## In4CO4 in Cmc21, no. 36
r2SCAN results
remark: doubtful
hole mass (harmonic mean over directions): 0.578 m_e

## γ-tellurium dioxide in P212121, no. 19, shear strain of +4.5% between the [010] and [100] directions
GLLB-SC results
hole mass (harmonic mean over directions): 3.720 m_e

## C3H8ClNO4 in P21/c, no. 14
PBEsol+D3(BJ) results
remark: doubtful
hole mass (harmonic mean over directions): 6.237 m_e

## KGaGeO4 in C2, no. 5
PBEsol results
remark: doubtful
hole mass (harmonic mean over directions): 4.825 m_e

## Ga7PAs6 in R3m, no. 160
PBEsol results
hole mass (harmonic mean over directions): 0.091 m_e

## Al2SSe2 in Cc, no. 9
PBEsol results
remark: doubtful
hole mass (harmonic mean over directions): 0.744 m_e

## CaCdC2O6 in R-3, on the lattice of CaMgC2O6
PBEsol results
hole mass (harmonic mean over directions): 1.665 m_e

## KCd2F5 in Immm, no. 71
r2SCAN results
remark: doubtful
hole mass (harmonic mean over directions): 6.881 m_e

## ZnSn3O4 in I4mm, no. 107
r2SCAN results
hole mass (harmonic mean over directions): 1.010 m_e

## NaAg2AlBr6 in Fm-3m
HSE06 results
remark: doubtful
hole mass (harmonic mean over directions): 1.190 m_e

## BeZn5Se2Te4 in P3m1
PBEsol results
hole mass (harmonic mean over directions): 0.264 m_e

## C20H8S2 in P21/c, no. 14, at 6 gigapascals
r2SCAN+D3(BJ) results
remark: doubtful
hole mass (harmonic mean over directions): 9.279 m_e

## A-type yttrium(III) oxide in P-3m1, no. 164, -2% uniaxial deformation along [11-20]
r2SCAN results
hole mass (harmonic mean over directions): 0.945 m_e
energy relative to the unstrained cell: 1.555 meV/atom
uniaxial stress, positive in tension: -1.653 GPa

## C3Cl3N3 in C2/c, no. 15, at 8 gigapascals
r2SCAN+D3(BJ) results
hole mass (harmonic mean over directions): 1.224 m_e

## AtIBr2 in Cmc21, at 4 GPa
MGGAC results
hole mass (harmonic mean over directions): 1.548 m_e

## lithium barium orthosilicate (Li2BaSiO4) in I-42m, no. 121
r2SCAN results
remark: doubtful
hole mass (harmonic mean over directions): 1.247 m_e

## α-silver antimony sulfide in C2/c, no. 15, -1.2% biaxial strain parallel to (100)
r2SCAN results
remark: doubtful
hole mass (harmonic mean over directions): 1.153 m_e

## C14H20MnN2S10 in P-1, no. 2
mTASK results
hole mass (harmonic mean over directions): 1.941 m_e
largest spin moment on one atom: 4.624 μB

## Cu2CaGeS2Te2 in P1, no. 1
r2SCAN results
hole mass (harmonic mean over directions): 0.381 m_e

## C30H18 in C2/c, no. 15
r2SCAN+D3(BJ) results
hole mass (harmonic mean over directions): 1.639 m_e

## BiTlSeTe in P-6m2
PBEsol results
hole mass (harmonic mean over directions): 0.130 m_e
shear modulus (Hill average): 17.99 GPa
Young's modulus (Hill average): 46.66 GPa
elastic constant C11: 59.31 GPa
elastic constant C12: 28.86 GPa

## In2Ga2GeO8 in C2/m, no. 12, -2% biaxial strain parallel to (001)
PBEsol results
remark: doubtful
hole mass (harmonic mean over directions): 4.038 m_e

## BiInS3 in R3m, no. 160
r2SCAN+D3(BJ) results
hole mass (harmonic mean over directions): 0.799 m_e

## ordered In0.2Al0.8P0.8As0.2 in Imm2, no. 44
PBEsol results
remark: doubtful
hole mass (harmonic mean over directions): 0.326 m_e

## CaZnGe2O6 in R-3, no. 148
r2SCAN results
remark: doubtful
hole mass (harmonic mean over directions): 2.238 m_e

## Rb2HgSe2 in C2/m, on the lattice of Cs2HgSe2
PBEsol results
hole mass (harmonic mean over directions): 1.104 m_e

## Sc3Y2Ga2N7 in R3m, no. 160, at the lattice parameters of Sc3In2Ga2N7
PBEsol results
remark: doubtful: the gap is so narrow that the bands may be inverted
hole mass (harmonic mean over directions): 0.570 m_e

## SnBr2I2 in C2/c, no. 15, at 0.5 gigapascals
r2SCAN+D3(BJ) results
remark: doubtful
hole mass (harmonic mean over directions): 1.836 m_e

## CAsF5N2OSe2 in P21/c, on the lattice of CAsF5N2OS2
N12 results
remark: doubtful
hole mass (harmonic mean over directions): 6.458 m_e

## K5AgO2Se in P4/mmm, no. 123, +1% uniaxial deformation along [001]
r2SCAN+rVV10 results
remark: doubtful
hole mass (harmonic mean over directions): 2.256 m_e

## LuScH4F2 in I4/mmm, on the lattice of LuAlH4F2
r2SCAN results
hole mass (harmonic mean over directions): 0.548 m_e

## Sr2PbS3 in Immm, no. 71
r2SCAN results
hole mass (harmonic mean over directions): 0.471 m_e